{"formula": "Zn2CoMn", "sg": "I4/mmm", "case": "at p = 3 GPa", "xc": "r2SCAN", "volume [Å³/atom]": 12.5}